Computed values

[HISS] Hf4Si4TaW3 (I-42m), biaxially strained by -1.5% in the (001) plane: strain energy per atom = 11.02 meV atom⁻¹, mean in-plane normal stress in the tension-positive convention = -7.243 GPa
[GGA-PBEsol] CdO3Sn (P2_1/m), uniaxial strain ε = -0.75% along [010]: strain energy per atom = 0.441 meV atom⁻¹, applied uniaxial stress (σ > 0 for tension) = -1.257 GPa
[WC] MgSe2Zn (P3m1), uniaxial strain ε = -2% along [0001]: strain energy per atom = 2.068 meV atom⁻¹, applied uniaxial stress (σ > 0 for tension) = -1.330 GPa
[GGA-PBEsol] Cd5SSe3Te (R3m), uniaxial strain ε = -2.4% along [11-20]: strain energy per atom = 2.192 meV atom⁻¹, applied uniaxial stress (σ > 0 for tension) = -1.040 GPa
[LAK] CoMnSnTi (F-43m), biaxially strained by +1.5% in the (001) plane: strain energy per atom = 7.089 meV atom⁻¹, mean in-plane normal stress in the tension-positive convention = 5.224 GPa
[GGA-PBEsol] Al3InP3Sb (Pmm2), biaxially strained by -3% in the (001) plane: strain energy per atom = 14.94 meV atom⁻¹, mean in-plane normal stress in the tension-positive convention = -3.413 GPa
[GGA-PBEsol] InN (F-43m), uniaxial strain ε = +1.2% along [111]: strain energy per atom = 1.369 meV atom⁻¹, applied uniaxial stress (σ > 0 for tension) = 2.426 GPa
[rVV10] AlGaS2Se (Cm), biaxially strained by -0.5% in the (100) plane: strain energy per atom = 0.333 meV atom⁻¹, mean in-plane normal stress in the tension-positive convention = -0.461 GPa